{"formula": "Al4Sc2Sr6O15", "sg": "C2, No. 5", "xc": "r²SCAN shifted to the HSE06 gap", "refractive index (589 nm, 24° from c)": 1.81, "index of refraction along b at a wavelength of 589 nm": 1.81, "refractive index at 589 nm in a direction 23° from the a axis": 1.83}